Relaxed structures from a DFT study of Mn on B's site in Al7BN8 (Cm)

They can include metastable forms and reference structures, such as a clean host or a free molecule. Learned potentials proposed many of the starting structures, and made any amorphous part.

A periodic cell (Al42B5MnN48, charge -4, net moment 4 μB), relaxed in HSE06 with forces of up to 0.11 eV/Å left:
96
Lattice="9.7657 0 0.0055 4.8829 -9.1373 0.0027 -0.0177 0 -10.5579" pbc="T T T"
Al 5.001 -0.016 -10.551
N 7.982 -3.079 -10.521
Al 9.859 -3.051 -10.536
Al 4.822 -3.033 -10.55
N 5.438 -7.609 -9.65
N 10.414 -7.602 -9.699
Al 12.27 -7.578 -9.735
Al 2.474 -4.586 -9.707
N 5.522 -1.551 -9.661
Al 7.341 -7.679 -9.617
Al 7.356 -4.566 -9.627
N 10.347 -4.604 -9.644
N 5.471 -4.536 -9.626
Al 7.374 -1.578 -9.635
N 10.306 -1.514 -9.63
Al 2.452 -1.425 -9.578
N 8.096 -7.307 -7.987
Al 4.856 -7.579 -7.871
Al 9.908 -7.563 -7.906
N 12.721 -7.483 -7.882
N 3.014 -4.767 -7.868
Al 9.813 -4.559 -7.862
N 3.216 -1.82 -7.943
Al 5.021 -1.574 -7.869
Al 9.747 -1.546 -7.852
Al 4.921 -4.587 -7.85
N 7.901 -4.358 -7.774
N 7.84 -1.673 -7.776
Mn 7.374 -9.133 -7.207
B 12.218 -6.093 -7.082
N 5.273 -9.13 -7.003
N 10.39 -9.129 -6.989
N 5.528 -6.093 -6.982
N 10.591 -6.059 -7.031
Al 7.376 -5.999 -6.972
Al 2.509 -3.173 -6.972
N 5.727 -3.081 -6.981
B 7.33 -3.041 -6.996
N 10.42 -3.047 -6.997
Al 12.283 -9.106 -6.947
N 12.726 -6.105 -5.612
N 7.887 -3.031 -5.381
Al 9.917 -6.09 -5.262
Al 9.787 -3.05 -5.263
Al 4.921 -9.131 -5.22
Al 9.796 -9.128 -5.206
N 12.811 -9.09 -5.168
Al 4.821 -6.1 -5.234
N 8.019 -6.082 -5.24
N 3.113 -3.113 -5.216
Al 4.99 -3.058 -5.245
N 3.085 -0.012 -5.027
N 5.5 -7.606 -4.351
N 5.518 -4.585 -4.358
N 10.4 -4.549 -4.353
Al 7.385 -7.577 -4.301
N 10.414 -7.602 -4.336
Al 12.317 -7.489 -4.256
Al 2.561 -4.696 -4.273
Al 7.389 -4.589 -4.347
Al 2.498 -1.591 -4.3
N 5.51 -1.536 -4.334
Al 7.372 -1.486 -4.328
N 10.361 -1.545 -4.338
Al 4.862 -7.566 -2.59
Al 9.866 -7.604 -2.569
Al 4.854 -4.615 -2.6
Al 9.876 -4.569 -2.574
Al 4.923 -1.568 -2.566
Al 9.823 -1.494 -2.555
N 7.936 -7.424 -2.475
N 7.947 -4.691 -2.517
N 3.014 -1.628 -2.467
N 7.914 -1.469 -2.489
N 12.751 -7.963 -2.393
N 2.974 -4.225 -2.409
Al 12.34 -6.084 -1.902
N 5.537 -9.101 -1.72
Al 7.382 -9.094 -1.719
N 5.741 -6.082 -1.728
B 7.362 -6.09 -1.7
N 10.457 -6.086 -1.721
N 5.519 -3.088 -1.71
Al 7.359 -3.094 -1.691
B 2.463 -2.973 -1.671
N 10.548 -3.01 -1.714
N 5.689 -0.05 -1.737
B 7.338 -0.077 -1.696
N 7.859 -6.085 -0.148
N 12.902 -6.069 -0.069
N 2.943 -2.989 -0.107
N 7.874 -0.055 -0.095
Al 4.88 -9.134 0.003
N 8.046 -9.126 -0.016
Al 5.006 -6.072 -0.005
Al 9.761 -6.109 -0.018

A periodic cell (Al42B5MnN48, charge -3, net moment 5 μB), relaxed in HSE06 with forces of up to 0.14 eV/Å left:
96
Lattice="9.7657 0 0.0055 4.8829 -9.1373 0.0027 -0.0177 0 -10.5579" pbc="T T T"
N 12.894 -6.152 -10.505
Al 4.996 -6.092 -10.525
Al 9.77 -6.103 -10.543
Al 4.888 -3.035 -10.546
N 8.011 -2.985 -10.508
Al 9.879 -3.046 -10.522
N 3.146 -0.001 -10.528
Al 9.687 0 -10.5
Al 7.393 -7.586 -9.688
N 10.434 -7.598 -9.678
Al 2.511 -1.554 -9.69
N 5.551 -1.54 -9.682
Al 12.33 -7.773 -9.57
N 5.514 -7.619 -9.639
Al 2.492 -4.65 -9.627
N 10.367 -4.599 -9.621
N 5.485 -4.539 -9.623
Al 7.375 -4.486 -9.624
N 10.397 -1.519 -9.636
Al 7.447 -1.364 -9.574
N 8.08 -7.402 -7.993
N 3.2 -1.737 -7.996
Al 4.805 -7.614 -7.886
Al 9.933 -7.562 -7.893
Al 5.052 -1.577 -7.896
Al 9.687 -1.523 -7.884
N 3.018 -4.706 -7.777
Al 4.927 -4.601 -7.842
Al 9.811 -4.538 -7.839
N 7.903 -4.431 -7.773
N 12.703 -7.281 -7.688
N 7.819 -1.854 -7.691
Al 7.435 0 -7.169
N 5.527 -6.121 -6.998
Al 7.374 -6.051 -6.996
N 10.579 -6.025 -6.974
B 12.212 -6.022 -6.979
Al 2.491 -3.086 -6.999
N 5.698 -3.115 -6.977
B 7.329 -3.115 -6.981
N 10.41 -3.016 -6.996
N 0.469 0 -7.01
Mn 2.539 -0.002 -7.028
N 5.503 0 -7.006
N 12.752 -6.042 -5.352
N 7.87 -3.095 -5.356
Al 4.875 -6.102 -5.278
Al 9.87 -6.073 -5.251
Al 4.987 -3.066 -5.254
Al 9.759 -3.036 -5.276
N 7.922 0 -5.293
N 7.988 -6.1 -5.235
N 3.105 -3.038 -5.239
Al 0.024 0 -5.248
Al 4.937 0 -5.231
N 3.1 0 -4.998
N 10.392 -7.595 -4.352
Al 12.254 -7.622 -4.411
N 5.509 -1.543 -4.356
Al 7.371 -1.516 -4.414
N 5.481 -7.6 -4.344
Al 7.369 -7.571 -4.281
N 5.488 -4.606 -4.34
Al 7.37 -4.603 -4.337
Al 2.487 -4.534 -4.339
N 10.37 -4.532 -4.337
Al 2.486 -1.567 -4.284
N 10.364 -1.538 -4.341
N 12.804 -7.724 -2.591
Al 4.949 -7.632 -2.565
Al 9.832 -7.589 -2.586
Al 4.955 -4.564 -2.564
Al 9.838 -4.574 -2.561
Al 4.949 -1.549 -2.59
Al 9.832 -1.506 -2.562
N 7.922 -1.414 -2.594
N 7.914 -7.432 -2.457
N 7.922 -4.679 -2.501
N 3.039 -4.458 -2.504
N 3.031 -1.705 -2.46
N 5.677 0 -1.804
B 7.355 0 -1.83
N 5.707 -6.086 -1.725
B 7.361 -6.067 -1.691
N 10.438 -6.087 -1.71
Al 12.28 -6.13 -1.677
B 2.478 -3.071 -1.694
N 5.555 -3.05 -1.714
N 10.59 -3.052 -1.722
Al 7.397 -3.007 -1.68
N 0.67 0 -1.697
Al 2.509 0 -1.686
N 7.851 0 -0.402
N 7.878 -6.035 -0.157
N 2.996 -3.103 -0.16
Al 5.068 -0.001 0.001

A periodic cell (Al42B5MnN48, charge +4, net moment 2 μB), relaxed in HSE06 with forces of up to 0.15 eV/Å left:
96
Lattice="9.7657 0 0.0055 4.8829 -9.1373 0.0027 -0.0177 0 -10.5579" pbc="T T T"
Al 4.869 -3.053 -10.553
N 8 -9.135 -10.53
Al 4.999 -6.079 -10.539
N 12.891 -6.09 -10.533
N 8.008 -3.039 -10.535
Al 9.879 -3.05 -10.534
Al 5.002 0.001 -10.538
Al 7.346 -7.618 -9.728
Al 12.252 -7.581 -9.661
N 5.479 -1.551 -9.65
Al 7.357 -1.552 -9.665
Al 2.463 -1.517 -9.732
N 5.477 -7.635 -9.638
N 10.37 -7.585 -9.649
Al 2.48 -4.614 -9.645
N 10.362 -4.592 -9.628
N 5.483 -4.544 -9.632
Al 7.365 -4.519 -9.643
N 10.362 -1.499 -9.632
N 7.961 -7.635 -7.859
Al 9.936 -7.592 -7.867
Al 4.891 -7.549 -7.888
Al 4.951 -4.579 -7.856
Al 9.834 -4.558 -7.851
Al 9.77 -1.588 -7.885
N 3.075 -1.503 -7.86
Al 5.05 -1.545 -7.87
N 12.763 -7.482 -7.797
N 3.028 -4.728 -7.8
N 7.91 -4.407 -7.796
N 7.876 -1.651 -7.801
N 5.534 -6.093 -6.995
N 10.597 -6.074 -7.001
B 12.221 -6.092 -6.988
Al 7.364 -6.007 -6.958
Al 2.477 -3.135 -6.96
N 5.709 -3.063 -7.004
B 7.332 -3.053 -6.991
N 10.412 -3.042 -6.988
N 0.74 -0.001 -7.014
Mn 2.539 -0.001 -7.016
N 5.506 0.001 -6.989
Al 7.372 -0.001 -6.979
N 12.737 -6.092 -5.408
N 7.844 -3.046 -5.413
Al 4.873 -6.095 -5.275
N 8.014 -6.092 -5.253
N 3.127 -3.05 -5.255
Al 5.011 -3.052 -5.251
Al 9.755 -3.047 -5.267
N 3.01 -0.004 -5.278
Al 9.899 -6.089 -5.247
Al 0.078 -0.001 -5.195
Al 4.959 0 -5.237
N 7.99 -0.003 -5.25
N 5.491 -7.59 -4.35
Al 12.265 -7.641 -4.357
Al 2.496 -4.552 -4.365
N 5.492 -4.599 -4.357
Al 7.384 -4.598 -4.359
N 10.373 -4.54 -4.354
Al 7.378 -1.5 -4.357
N 10.386 -7.63 -4.343
Al 7.36 -7.521 -4.298
Al 2.474 -1.624 -4.3
N 10.369 -1.55 -4.342
N 5.494 -1.513 -4.346
Al 4.969 -7.615 -2.569
Al 9.853 -7.601 -2.569
Al 4.971 -4.562 -2.577
Al 9.86 -4.57 -2.576
Al 4.98 -1.533 -2.567
Al 9.834 -1.516 -2.562
N 12.802 -7.756 -2.505
N 7.925 -7.473 -2.492
N 7.916 -4.708 -2.513
N 3.034 -4.432 -2.52
N 3.037 -1.672 -2.488
N 7.91 -1.389 -2.511
Al 7.392 -9.13 -1.701
B 12.231 -9.134 -1.713
N 5.721 -6.091 -1.733
B 7.357 -6.073 -1.711
N 10.431 -6.088 -1.715
Al 12.282 -6.091 -1.69
B 2.47 -3.063 -1.709
N 5.542 -3.057 -1.715
Al 7.393 -3.042 -1.694
N 10.601 -3.05 -1.731
N 0.657 -0.005 -1.716
N 5.716 -0.003 -1.733
N 7.862 -6.07 -0.144
N 2.98 -3.067 -0.144
N 7.855 0 -0.137
Al 14.642 -9.136 0.009
Al 9.776 -6.08 0.005

A periodic cell (Al42B5MnN48, charge +4), relaxed in DD-RSH-CAM with forces of up to 0.19 eV/Å left:
96
Lattice="9.7657 0 0.0055 4.8829 -9.1373 0.0027 -0.0177 0 -10.5579" pbc="T T T"
N 8 -9.136 -10.528
Al 4.995 -6.085 -10.53
Al 9.764 -6.082 -10.543
N 12.885 -6.093 -10.53
Al 4.883 -3.059 -10.549
Al 9.879 -3.053 -10.529
N 8.003 -3.041 -10.533
Al 5.003 -0.001 -10.533
Al 7.345 -7.618 -9.726
Al 12.253 -7.581 -9.653
N 5.482 -1.552 -9.65
Al 2.467 -1.514 -9.726
Al 7.368 -1.549 -9.658
N 5.478 -7.639 -9.636
N 10.37 -7.589 -9.648
Al 2.482 -4.616 -9.638
N 10.363 -4.59 -9.63
N 5.486 -4.549 -9.632
Al 7.368 -4.513 -9.631
N 10.366 -1.501 -9.636
N 7.951 -7.654 -7.851
Al 9.934 -7.595 -7.865
Al 4.893 -7.55 -7.884
Al 4.949 -4.587 -7.855
Al 9.834 -4.556 -7.851
Al 9.776 -1.59 -7.885
N 3.069 -1.482 -7.851
Al 5.054 -1.548 -7.868
N 12.767 -7.491 -7.797
N 3.033 -4.724 -7.8
N 7.917 -4.415 -7.793
N 7.883 -1.646 -7.801
N 5.539 -6.098 -6.993
N 10.591 -6.077 -7.001
B 12.213 -6.088 -6.988
Al 7.362 -6.003 -6.959
Al 2.479 -3.135 -6.962
N 5.709 -3.066 -7.006
B 7.333 -3.053 -6.989
N 10.422 -3.041 -6.992
N 0.753 -0.003 -7.015
Mn 2.537 0.001 -7.018
N 5.506 -0.002 -6.991
Al 7.37 -0.001 -6.977
N 12.733 -6.095 -5.402
N 7.854 -3.05 -5.404
Al 4.87 -6.094 -5.282
N 8.013 -6.096 -5.253
Al 9.897 -6.087 -5.252
Al 5.015 -3.055 -5.256
N 3.132 -3.05 -5.257
Al 9.754 -3.044 -5.279
N 3.004 -0.004 -5.296
Al 0.077 -0.003 -5.2
Al 4.958 -0.002 -5.243
N 7.989 -0.003 -5.249
N 5.486 -7.591 -4.351
Al 12.259 -7.642 -4.363
N 5.486 -4.603 -4.356
Al 7.377 -4.596 -4.374
Al 2.495 -4.546 -4.376
N 10.368 -4.538 -4.355
Al 7.377 -1.501 -4.366
N 10.372 -7.628 -4.344
Al 7.358 -7.522 -4.306
Al 2.477 -1.623 -4.307
N 5.492 -1.513 -4.349
N 10.373 -1.55 -4.347
Al 4.973 -7.619 -2.57
Al 9.86 -7.606 -2.573
Al 4.973 -4.565 -2.588
Al 9.876 -4.566 -2.581
Al 4.99 -1.53 -2.574
Al 9.845 -1.513 -2.571
N 12.786 -7.755 -2.504
N 7.914 -7.479 -2.495
N 7.897 -4.715 -2.506
N 3.013 -4.438 -2.519
N 3.036 -1.674 -2.489
N 7.908 -1.392 -2.515
Al 7.396 -9.131 -1.695
B 12.246 -9.119 -1.7
N 5.704 -6.09 -1.731
N 10.413 -6.091 -1.716
Al 12.281 -6.084 -1.684
B 7.367 -6.049 -1.694
N 5.537 -3.062 -1.721
B 2.488 -3.042 -1.703
Al 7.4 -3.027 -1.686
N 10.591 -3.048 -1.728
N 0.657 -0.005 -1.719
N 5.706 -0.002 -1.732
N 12.743 -9.136 -0.137
N 7.86 -6.066 -0.144
N 2.98 -3.067 -0.146
Al 0 -0.001 0.001

A periodic cell (Al42B5MnN48, charge +4, net moment 2 μB), relaxed in DD-RSH-CAM with forces of up to 0.19 eV/Å left:
96
Lattice="9.7657 0 0.0055 4.8829 -9.1373 0.0027 -0.0177 0 -10.5579" pbc="T T T"
Al 4.99 -6.072 -10.507
Al 9.748 -6.079 -10.548
N 12.894 -6.1 -10.525
N 8.013 -3.051 -10.527
Al 9.875 -3.05 -10.516
N 3.113 -0.006 -10.53
Al 4.998 -0.003 -10.526
Al 9.728 0.001 -10.543
Al 7.339 -7.618 -9.743
N 10.374 -7.584 -9.663
Al 12.246 -7.597 -9.669
N 5.495 -1.555 -9.659
Al 7.367 -1.562 -9.657
Al 2.46 -1.535 -9.743
N 5.476 -7.636 -9.637
Al 2.479 -4.617 -9.642
N 10.369 -4.594 -9.632
N 5.485 -4.538 -9.624
Al 7.36 -4.525 -9.639
N 10.363 -1.495 -9.63
Al 9.958 -7.576 -7.88
Al 4.878 -7.546 -7.888
N 8.007 -7.534 -7.923
Al 4.948 -4.582 -7.857
Al 9.83 -4.551 -7.859
N 3.126 -1.617 -7.922
Al 5.074 -1.564 -7.879
Al 9.764 -1.589 -7.884
N 12.751 -7.496 -7.805
N 3.034 -4.744 -7.801
N 7.917 -4.403 -7.796
N 7.867 -1.654 -7.797
N 5.546 -9.135 -7.003
N 5.536 -6.097 -6.994
N 10.599 -6.066 -7
B 12.211 -6.081 -7.01
Al 7.358 -5.987 -6.976
Al 2.473 -3.159 -6.965
N 5.717 -3.071 -6.999
B 7.33 -3.05 -6.997
N 10.417 -3.039 -6.99
Mn 2.562 -0.005 -7.021
N 5.476 0.001 -6.99
Al 7.36 -0.008 -6.983
N 12.746 -6.097 -5.409
N 7.86 -3.043 -5.398
Al 4.867 -6.081 -5.289
N 8.014 -6.093 -5.266
Al 9.893 -6.081 -5.26
N 3.128 -3.045 -5.26
Al 5.009 -3.045 -5.258
Al 9.747 -3.031 -5.281
Al 0.063 -0.009 -5.194
N 3.038 -0.005 -5.173
Al 4.965 -0.007 -5.222
N 7.975 -0.007 -5.249
N 5.479 -7.582 -4.354
Al 12.243 -7.637 -4.418
Al 2.52 -4.555 -4.401
N 5.488 -4.596 -4.354
Al 7.357 -4.593 -4.43
N 10.378 -4.529 -4.37
Al 7.368 -1.507 -4.353
N 10.374 -7.615 -4.334
Al 7.373 -7.517 -4.314
Al 2.466 -1.634 -4.283
N 5.499 -1.516 -4.34
N 10.364 -1.546 -4.332
Al 5.209 -7.579 -2.564
Al 9.822 -7.599 -2.566
Al 4.928 -4.54 -2.589
Al 10.165 -4.519 -2.582
Al 4.97 -1.546 -2.571
Al 9.813 -1.49 -2.561
N 12.656 -7.805 -2.501
N 7.883 -7.476 -2.481
N 7.783 -4.757 -2.507
N 3 -4.454 -2.537
N 3.045 -1.675 -2.479
N 7.908 -1.395 -2.5
N 5.528 -9.119 -1.708
N 10.584 -9.135 -1.73
B 7.345 -6.112 -1.668
N 10.428 -6.084 -1.72
Al 12.286 -6.063 -1.656
N 5.705 -6.043 -1.707
N 5.559 -3.063 -1.723
B 2.482 -3.009 -1.684
Al 7.386 -3.006 -1.659
N 10.609 -2.986 -1.701
B 7.308 -0.076 -1.683
Al 2.508 -0.027 -1.692
N 7.867 -6.077 -0.148
N 2.995 -3.074 -0.149
N 7.855 -0.02 -0.132
Al 4.894 -3.059 -0.001

A periodic cell (Al42B5MnN48, charge +2, net moment 2 μB), relaxed in DD-RSH-CAM:
96
Lattice="9.7657 0 0.0055 4.8829 -9.1373 0.0027 -0.0177 0 -10.5579" pbc="T T T"
Al 4.996 -6.078 -10.544
N 12.894 -6.093 -10.536
Al 9.879 -3.061 -10.542
N 8.011 -3.045 -10.538
N 3.121 -0.001 -10.532
Al 5.006 0 -10.544
Al 7.342 -7.606 -9.755
Al 2.46 -1.534 -9.757
N 10.38 -7.585 -9.66
Al 12.254 -7.585 -9.677
N 5.495 -1.552 -9.663
Al 7.37 -1.554 -9.68
N 5.479 -7.635 -9.637
Al 2.481 -4.621 -9.649
N 10.368 -4.594 -9.625
N 5.486 -4.543 -9.628
Al 7.364 -4.518 -9.646
N 10.361 -1.502 -9.635
Al 9.958 -7.573 -7.88
Al 4.88 -7.546 -7.89
N 8.007 -7.522 -7.923
Al 4.949 -4.587 -7.86
Al 9.832 -4.551 -7.857
N 3.125 -1.616 -7.925
Al 5.075 -1.562 -7.883
Al 9.762 -1.59 -7.888
N 12.753 -7.492 -7.799
N 3.035 -4.738 -7.797
N 7.918 -4.402 -7.793
N 7.867 -1.645 -7.801
Mn 7.449 -9.136 -7.019
N 10.357 -9.136 -6.987
N 5.534 -6.098 -6.991
N 10.595 -6.066 -6.991
B 12.214 -6.087 -6.979
Al 7.357 -5.978 -6.955
Al 2.474 -3.158 -6.959
N 5.71 -3.071 -6.996
B 7.331 -3.049 -6.981
N 10.416 -3.038 -6.988
N 0.653 0 -7.009
Al 7.359 0 -6.972
N 12.743 -6.095 -5.403
N 7.86 -3.043 -5.406
Al 4.87 -6.09 -5.27
N 3.124 -3.047 -5.254
Al 9.753 -3.048 -5.268
N 8.007 -6.092 -5.25
Al 9.891 -6.081 -5.24
Al 5.008 -3.057 -5.243
Al 0.059 0 -5.185
N 3.043 -0.002 -5.169
Al 4.972 0 -5.213
N 7.969 0 -5.243
N 5.497 -4.6 -4.355
Al 7.375 -4.588 -4.355
Al 2.493 -4.549 -4.358
N 10.379 -4.537 -4.352
N 5.485 -7.59 -4.346
N 10.386 -7.617 -4.338
Al 12.26 -7.632 -4.342
Al 7.351 -7.51 -4.275
Al 2.468 -1.63 -4.278
N 5.503 -1.52 -4.341
Al 7.377 -1.506 -4.344
N 10.367 -1.548 -4.344
Al 4.95 -7.623 -2.558
Al 9.853 -7.593 -2.558
Al 4.959 -4.558 -2.578
Al 9.841 -4.579 -2.574
Al 4.969 -1.545 -2.561
Al 9.834 -1.514 -2.555
N 12.804 -7.743 -2.508
N 7.931 -7.474 -2.485
N 7.921 -4.698 -2.521
N 3.038 -4.441 -2.524
N 3.046 -1.666 -2.489
N 7.922 -1.396 -2.511
N 5.717 -6.087 -1.733
B 7.341 -6.064 -1.716
N 10.436 -6.082 -1.711
Al 12.27 -6.088 -1.699
B 2.458 -3.076 -1.719
N 5.553 -3.055 -1.714
Al 7.387 -3.05 -1.701
N 10.6 -3.049 -1.731
N 0.67 0 -1.715
Al 2.504 -0.001 -1.708
N 5.713 0.001 -1.738
B 7.341 -0.001 -1.724
N 7.87 -6.06 -0.139
N 2.988 -3.08 -0.142
N 7.87 -0.001 -0.132
Al 9.772 -6.077 -0.006
Al 4.889 -3.061 -0.01
Al 9.762 0 -0.004

A periodic cell (Al42B5MnN48, charge +1, net moment 3 μB), relaxed in DD-RSH-CAM:
96
Lattice="9.7657 0 0.0055 4.8829 -9.1373 0.0027 -0.0177 0 -10.5579" pbc="T T T"
Al 4.997 -6.081 -10.539
N 12.892 -6.095 -10.536
Al 9.882 -3.058 -10.54
N 8.011 -3.046 -10.537
N 3.116 -0.005 -10.514
Al 5.002 -0.002 -10.539
Al 7.355 -7.6 -9.714
N 10.379 -7.586 -9.657
Al 12.253 -7.587 -9.669
Al 2.48 -1.561 -9.719
N 5.507 -1.552 -9.67
Al 7.373 -1.552 -9.672
N 5.481 -7.632 -9.633
Al 2.483 -4.62 -9.647
N 10.367 -4.595 -9.625
N 5.48 -4.541 -9.628
Al 7.362 -4.517 -9.639
N 10.366 -1.507 -9.636
N 3.12 -1.696 -7.952
Al 4.887 -7.555 -7.878
Al 9.913 -7.566 -7.878
N 7.994 -7.48 -7.899
Al 4.941 -4.586 -7.855
Al 9.828 -4.552 -7.852
Al 5.009 -1.589 -7.899
Al 9.777 -1.586 -7.881
N 12.752 -7.503 -7.799
N 3.027 -4.77 -7.792
N 7.913 -4.383 -7.788
N 7.875 -1.644 -7.802
N 5.523 -9.135 -7.013
N 5.533 -6.092 -6.989
N 10.595 -6.072 -6.992
B 12.215 -6.091 -6.991
Al 7.365 -5.98 -6.963
Al 2.489 -3.154 -6.99
N 5.717 -3.068 -6.999
B 7.332 -3.047 -6.993
N 10.419 -3.046 -6.988
Mn 2.591 -0.014 -7.049
N 5.444 -0.01 -7.001
Al 7.339 -0.008 -6.98
N 12.747 -6.098 -5.398
N 7.865 -3.037 -5.398
Al 4.874 -6.086 -5.271
Al 5.008 -3.05 -5.251
N 3.125 -3.046 -5.261
Al 9.759 -3.045 -5.272
Al 4.949 -9.131 -5.201
Al 9.837 -9.131 -5.213
N 12.849 -9.135 -5.246
N 8.008 -6.08 -5.244
Al 9.891 -6.081 -5.243
N 7.926 -9.114 -5.145
N 5.498 -4.593 -4.356
Al 7.377 -4.582 -4.355
Al 2.495 -4.546 -4.368
N 10.381 -4.537 -4.353
N 5.485 -7.586 -4.344
N 10.391 -7.615 -4.336
Al 12.263 -7.631 -4.345
Al 7.359 -7.513 -4.278
Al 2.475 -1.612 -4.297
N 5.504 -1.514 -4.342
Al 7.379 -1.501 -4.348
N 10.368 -1.542 -4.347
Al 4.955 -7.623 -2.559
Al 9.851 -7.592 -2.558
Al 4.961 -4.557 -2.58
Al 9.844 -4.579 -2.577
Al 4.967 -1.541 -2.564
Al 9.84 -1.511 -2.559
N 12.808 -7.744 -2.508
N 7.929 -7.464 -2.474
N 7.925 -4.691 -2.518
N 3.042 -4.448 -2.532
N 3.046 -1.665 -2.494
N 7.926 -1.393 -2.511
N 5.555 -9.136 -1.709
N 10.595 -9.135 -1.733
N 5.714 -6.085 -1.73
B 7.345 -6.069 -1.708
N 10.436 -6.081 -1.709
Al 12.271 -6.089 -1.699
B 2.463 -3.076 -1.72
N 5.553 -3.053 -1.716
Al 7.388 -3.047 -1.7
N 10.597 -3.049 -1.733
Al 2.508 -0.001 -1.695
B 7.345 0.001 -1.72
N 2.984 -3.087 -0.167
N 7.867 -6.06 -0.137
N 7.876 0.001 -0.131
Al 9.769 -6.081 -0.003
Al 4.885 -3.056 -0.01
Al 0.006 -0.002 -0.001

A periodic cell (Al42B5MnN48, net moment 4 μB), relaxed in DD-RSH-CAM:
96
Lattice="9.7657 0 0.0055 4.8829 -9.1373 0.0027 -0.0177 0 -10.5579" pbc="T T T"
Al 5 -6.082 -10.541
N 12.894 -6.092 -10.534
Al 9.883 -3.057 -10.539
N 8.011 -3.045 -10.537
N 3.118 0 -10.522
Al 5.003 0 -10.54
Al 7.369 -7.582 -9.711
N 10.396 -7.589 -9.668
Al 12.258 -7.588 -9.667
Al 2.485 -1.556 -9.715
Al 7.374 -1.55 -9.67
N 5.512 -1.55 -9.671
N 5.481 -7.631 -9.638
Al 2.481 -4.617 -9.643
N 10.364 -4.597 -9.623
N 5.481 -4.541 -9.627
Al 7.364 -4.52 -9.64
N 10.363 -1.508 -9.636
N 8.005 -7.42 -7.979
N 3.12 -1.716 -7.982
Al 4.893 -7.57 -7.874
Al 9.873 -7.557 -7.897
Al 4.941 -4.586 -7.851
Al 4.99 -1.582 -7.9
Al 9.775 -1.57 -7.872
N 12.751 -7.501 -7.8
N 3.026 -4.769 -7.791
Al 9.823 -4.553 -7.848
N 7.908 -4.369 -7.788
N 7.866 -1.637 -7.803
N 5.535 -6.093 -6.993
N 10.598 -6.075 -6.998
B 12.215 -6.093 -6.997
Al 7.378 -5.998 -6.99
Al 2.494 -3.14 -6.994
N 5.715 -3.063 -7.002
B 7.331 -3.044 -7.001
N 10.418 -3.045 -6.99
N 0.628 -0.002 -7.013
Mn 2.564 -0.001 -7.018
N 5.422 -0.001 -6.991
Al 7.325 0 -6.972
N 12.752 -6.098 -5.396
N 7.87 -3.039 -5.399
Al 4.881 -6.093 -5.274
N 8.006 -6.093 -5.253
N 3.124 -3.044 -5.257
Al 5.007 -3.047 -5.253
Al 9.763 -3.046 -5.271
Al 9.89 -6.091 -5.25
Al 0.074 0 -5.212
Al 4.904 0 -5.187
N 7.966 -0.001 -5.243
N 3.042 0.001 -5.045
N 5.498 -4.595 -4.36
Al 7.379 -4.591 -4.368
Al 2.496 -4.545 -4.371
N 10.381 -4.544 -4.357
N 5.481 -7.587 -4.341
N 10.397 -7.614 -4.331
Al 12.263 -7.634 -4.346
Al 7.371 -7.547 -4.276
Al 2.488 -1.59 -4.279
N 10.364 -1.55 -4.339
N 5.514 -1.523 -4.335
Al 7.38 -1.504 -4.349
Al 4.957 -7.622 -2.56
Al 9.847 -7.589 -2.559
Al 4.963 -4.561 -2.583
Al 9.846 -4.578 -2.58
Al 4.964 -1.548 -2.563
Al 9.84 -1.516 -2.558
N 12.808 -7.747 -2.505
N 7.926 -7.446 -2.465
N 7.928 -4.683 -2.532
N 3.046 -4.455 -2.535
N 3.043 -1.69 -2.468
N 7.927 -1.39 -2.507
N 5.713 -6.084 -1.733
B 7.356 -6.073 -1.708
N 10.44 -6.079 -1.71
Al 12.275 -6.09 -1.699
B 2.473 -3.066 -1.712
N 5.557 -3.058 -1.713
N 10.596 -3.053 -1.73
Al 7.392 -3.047 -1.702
N 0.676 0 -1.717
Al 2.514 0 -1.699
N 5.71 0 -1.738
B 7.347 0 -1.718
N 7.868 -6.048 -0.159
N 2.985 -3.09 -0.163
N 7.885 -0.001 -0.131
Al 9.768 -6.085 -0.003
Al 4.886 -3.054 -0.007
Al 0.014 0 -0.002
